First-principles data

PBE gives rhombohedral BAsO$_3$ (R3) a formation energy per atom of -1.73 eV atom⁻¹.